Crystal & Symmetry & System & Method & Result \\
\hline
Ir8Rh & - & (100) film, about 8 Å thick ({110} on the underlying cubic axes), with Co for the outermost Ir & vdW-DF-cx & density of states within about 0.2 eV of the Fermi energy 1.250 states/eV per atom; DOS spin polarization near E$_{F}$ -12.01 %; largest on-site spin moment 1.883 Bohr magnetons \\
CaPtAl$_{2}$ & #160 & - & r2SCAN & density of states within about 0.2 eV of the Fermi energy 0.381 states/eV per atom; average v$_{F}$ 7.350 10⁵ m/s \\
YHfNi(100) & #129 & 13.3-Å-thick slab & r2SCAN & density of states within about 0.2 eV of the Fermi energy 1.015 states/eV per atom \\
Hf$_{2}$CoN$_{2}$ & #139 & - & rMS-RPBEl & density of states within about 0.2 eV of the Fermi energy 0.369 states/eV per atom \\
Ti3Ir2In3 & P-62m & - & r2SCAN & density of states within about 0.2 eV of the Fermi energy 0.333 states/eV per atom \\
IrCoPtAl & P4mm & - & SCAN+rVV10 & density of states within about 0.2 eV of the Fermi energy 0.521 states/eV per atom; average v$_{F}$ 4.399 10⁵ m/s; DOS spin polarization near E$_{F}$ -34.68 %; largest on-site spin moment 2.193 Bohr magnetons \\
MnFe$_{2}$Ni$_{3}$(100) & #129 & 7.0-Å-thick slab & LDA & density of states within about 0.2 eV of the Fermi energy 1.265 states/eV per atom; DOS spin polarization near E$_{F}$ -31.68 %; largest on-site spin moment 3.907 Bohr magnetons \\
CoPd$_{2}$(001) & #12 & 11.9-Å-thick slab & HSE03 & density of states within about 0.2 eV of the Fermi energy 0.295 states/eV per atom; DOS spin polarization near E$_{F}$ -27.27 %; largest on-site spin moment 2.447 Bohr magnetons \\
Zr$_{4}$RuAlC$_{2}$ & #187 & - & r²SCAN+SOC & density of states within about 0.2 eV of the Fermi energy 0.594 states/eV per atom \\
Mg$_{5}$Bi & - & (10$\bar{1}$0) slab, film thickness ca. 8 Å, Miller–Bravais indices {11-20} in the underlying hexagonal lattice & LDA & density of states within about 0.2 eV of the Fermi energy 0.435 states/eV per atom \\
YMnAu$_{4}$(110) & #123 & 7.5-Å-thick slab & r2SCAN & density of states within about 0.2 eV of the Fermi energy 0.463 states/eV per atom; largest on-site spin moment 4.481 Bohr magnetons \\
Fe2ZnAl & I-4m2 & (100) surface, 3.6 Å film & HSE06 & density of states within about 0.2 eV of the Fermi energy 0.360 states/eV per atom; largest on-site spin moment 3.051 Bohr magnetons \\